DFT (r2SCAN) predicts that Pd7Mn3 (space group No. 12) has a rigidity modulus of 57 GPa and an E-modulus of 153 GPa.